- TaTi₂Si₃C₆ (P3m1, #156): PET-MAD-S 1.6 (machine-learned potential) energy of formation -0.26 eV/atom
- LaAlGa₂S₆ (P4/mmm, #123): DFT-PBE (remark: doubtful: it includes the strain energy of another functional's geometry) energy of formation -0.52 eV/atom
- Cs₃CuS (P6₃/mmc, #194): DFT-PBEsol energy of formation -0.27 eV/atom
- Pt₂Ir₂GeSi₃ (Pm, #6): DFT-PBEsol energy of formation -0.66 eV/atom
- CaMgCo₂Al₈ (Cmmm, #65): MACE-MPA-0 (machine-learned potential) energy of formation -0.30 eV/atom
- Mn₆RuPtC₂ (P4/mmm, #123): DFT-PBEsol (remark: doubtful) energy of formation -0.06 eV/atom
- CoFe (P6̄m2, #187): SCAN (remark: doubtful: it includes the strain energy of another functional's geometry) energy of formation 0.50 eV/atom
- CaCdBiF (P4/nmm): SCAN (remark: doubtful: it includes the strain energy of another functional's geometry) energy of formation -1.77 eV/atom
- AlBN₂ (P3m1, #156): PBE+D2 (remark: doubtful: it includes the strain energy of another functional's geometry) energy of formation -0.55 eV/atom
- AlB₃As₄ (Imm2, #44): MACE-MPA-0 (machine-learned potential) (remark: doubtful: it includes the strain energy of another functional's geometry) energy of formation 0.53 eV/atom
- Zr9Mn4P (Cmcm): DFT-PBE energy of formation -0.25 eV/atom
- Zn₂HfSiO₆ (R3, #146): optB86b-vdW (remark: doubtful: it includes the strain energy of another functional's geometry) energy of formation -2.56 eV/atom